Calculated properties

formula	symmetry	method	remark	formation energy from the elements [eV atom⁻¹]	experimental value
orthorhombic ZnPd₂CaSr	Imm2	HSE06	-	-0.71	-
hexagonal NbSc₂B₆	P6/mmm	rSCAN	doubtful: it includes the strain energy of another functional's geometry	-0.96	-
tetragonal Pb₂CdMgP₄	I4̄	BEEF-vdW	-	-0.01	-
triclinic Hf₃STe₄Se	P1	r2SCAN+D3(BJ)+SOC	doubtful: it includes the strain energy of another functional's geometry	-1.21	-
rhombohedral PtNiCl₆	R3̄	r2SCAN	-	-0.70	-
tetragonal Mn₂LaGeSi	I4mm	HSE06	doubtful	-0.60	-
hexagonal In₃Rh₂La₃	P6̄2m	TM	-	-0.61	-
tetragonal Zn₂RhScLa₂	I4/mmm	WC	doubtful: it includes the strain energy of another functional's geometry	-0.34	-
Zn9Li	P4/mmm	HSE06	-	-0.02	-
tetragonal BiCu₄	I4/m	r2SCAN	-	0.24	-
trigonal Cu₃Ni₂	P3̄m1	MACE-MPA-0 (machine-learned potential)	-	0.27	-
Zn2PBr	I-42d	optPBE-vdW	-	-0.60	-
rhombohedral InAgLi₂Cl₆	R3	PBEsol	-	-1.31	-
ZrSi	Fm-3m	LDA	-	-0.76	ZrSi (phase not stated): formation enthalpy -155 kJ/mol, or -0.802 eV/atom (298 K)
tetragonal AuCs₅S₂Se	P4/mmm	PBEsol	-	-0.89	-
hexagonal GaZnBa	P6̄m2	r2SCAN	-	-0.36	-
monoclinic Mo₂WHfSe₈	C2	rVV10	-	-0.61	-
monoclinic ZnCdMg₂S₄	Cm	vdW-DF3-opt1	-	-1.17	-
trigonal Ru₃Sb₂	P3̄m1	rSCAN	doubtful: it includes the strain energy of another functional's geometry	0.12	-
Pt5Zn3	R-3m	optB88-vdW	-	-0.43	-
monoclinic MgCdGe₂Bi₂As₂	C2	r2SCAN	doubtful: it includes the strain energy of another functional's geometry	-0.05	-
tetragonal InZn₂Rh₃	P4/mmm	PBEsol	-	-0.40	-
GaAlPSb	Pmm2	r2SCAN	-	-0.36	-
orthorhombic CuBa₂	Amm2	HSE06	doubtful: it includes the strain energy of another functional's geometry	0.06	-
rhombohedral YRbK₂I₆	R3	r2SCAN	-	-1.82	-
rhombohedral SrRbCsSe₂O₈	R3m	WC	-	-1.42	-
orthorhombic Au₂CaSrAs₂	Imm2	r2SCAN+D3(BJ)-ATM	-	-1.03	-
monoclinic RhClIBr	C2	MACE-MPA-0+D3(BJ) (machine-learned potential)	-	-0.73	-
cubic AgAuMg₂	Fm3̄m	HSE06	doubtful: it includes the strain energy of another functional's geometry	-0.44	-
tetragonal ZnHf₃	P4/mmm	PBEsol	-	-0.11	-
AgCr4NiTe8	F-43m	LDA	doubtful: it includes the strain energy of another functional's geometry	-0.04	-
orthorhombic AlGaVTi	Pmmm	r2SCAN	-	-0.39	-